## NdPt2Si2 [No. 129]
r²SCAN results
average Nd Bader charge: 1.66 e
average Pt Bader charge: -1.68 e
average Si Bader charge: 0.85 e

## Y2RhIn8 [No. 123]
r²SCAN results
average Y Bader charge: 1.47 e
average Rh Bader charge: -0.99 e
average In Bader charge: -0.24 e

## BaLa4Cr4TiO15 [No. 15]
r²SCAN+U results
average Ba Bader charge: 1.55 e
average La Bader charge: 2.15 e
average Cr Bader charge: 1.86 e
average Ti Bader charge: 2.35 e
average O Bader charge: -1.33 e

## LaY3 [No. 194]
r²SCAN results
average La Bader charge: 0.11 e
average Y Bader charge: -0.01 e

## K2Hf2S5 [No. 15]
r²SCAN+rVV10 results
average K Bader charge: 0.83 e
average Hf Bader charge: 2.19 e
average S Bader charge: -1.21 e

## Zn2GaAl9 [No. 123]
r²SCAN results
average Zn Bader charge: -0.64 e
average Ga Bader charge: -0.92 e
average Al Bader charge: 0.24 e

## C20H30N4O10 [No. 2]
r²SCAN+rVV10 results
average C Bader charge: 0.61 e
average H Bader charge: 0.18 e
average O Bader charge: -1.25 e
average N Bader charge: -1.30 e

## Ni2PtSe4 [Fd-3m]
r²SCAN results
average Ni Bader charge: 0.48 e
average Pt Bader charge: -0.07 e
average Se Bader charge: -0.22 e

## Sr8As5S [No. 82]
r²SCAN+rVV10 results
average Sr Bader charge: 1.39 e
average As Bader charge: -1.91 e
average S Bader charge: -1.56 e

## Cs3GaTe3 [C2/m]
r²SCAN+rVV10 results
average Cs Bader charge: 0.76 e
average Ga Bader charge: 0.70 e
average Te Bader charge: -1.00 e

## Hf2ZrCo2Si3 [Cmcm]
r²SCAN results
average Hf Bader charge: 1.50 e
average Zr Bader charge: 1.42 e
average Co Bader charge: -0.78 e
average Si Bader charge: -0.95 e

## V8Ga4CN3 [P-3m1]
r²SCAN results
average V Bader charge: 1.19 e
average Ga Bader charge: -0.65 e
average C Bader charge: -1.78 e
average N Bader charge: -1.73 e

## Tl3Mo10O30 [No. 12]
r²SCAN+U results
average Tl Bader charge: 0.90 e
average Mo Bader charge: 2.78 e
average O Bader charge: -1.02 e

## Ca2BiNiO6 [No. 11]
r²SCAN+U results
average Ca Bader charge: 1.60 e
average Bi Bader charge: 2.58 e
average Ni Bader charge: 1.45 e
average O Bader charge: -1.21 e

## Y2Zn5In [No. 63]
r²SCAN results
average Y Bader charge: 1.64 e
average Zn Bader charge: -0.44 e
average In Bader charge: -1.07 e

## Li2CrO2 [No. 71]
r²SCAN+U results
average Li Bader charge: 0.88 e
average Cr Bader charge: 1.30 e
average O Bader charge: -1.53 e

## Zn3GaB6PO12 [No. 160]
r²SCAN results
average Zn Bader charge: 1.15 e
average Ga Bader charge: 1.64 e
average B Bader charge: 2.45 e
average P Bader charge: -0.89 e
average O Bader charge: -1.57 e

## Ir2ZrSn [No. 194]
r²SCAN results
average Ir Bader charge: -1.27 e
average Zr Bader charge: 1.82 e
average Sn Bader charge: 0.71 e

## Ca2Cu5Si3 [Ibam]
r²SCAN results
average Ca Bader charge: 1.40 e
average Cu Bader charge: -0.38 e
average Si Bader charge: -0.29 e

## Ag5ScF8 [No. 5]
r²SCAN results
average Ag Bader charge: 0.77 e
average Sc Bader charge: 2.23 e
average F Bader charge: -0.76 e

## LaRuIrGa2 [No. 119]
r²SCAN results
average La Bader charge: 1.63 e
average Ru Bader charge: -0.67 e
average Ir Bader charge: -1.20 e
average Ga Bader charge: 0.12 e

## C12H12Br4N2O4 [No. 15]
r²SCAN+rVV10 results
average C Bader charge: 0.55 e
average H Bader charge: 0.07 e
average O Bader charge: -1.20 e
average N Bader charge: -1.26 e
average Br Bader charge: -0.03 e

## Sc6Ni16Si7 [No. 225]
r²SCAN results
average Sc Bader charge: 1.54 e
average Ni Bader charge: -0.59 e
average Si Bader charge: 0.01 e

## Sr4NCl5 [C2/m]
r²SCAN+rVV10 results
average Sr Bader charge: 1.53 e
average N Bader charge: -2.03 e
average Cl Bader charge: -0.82 e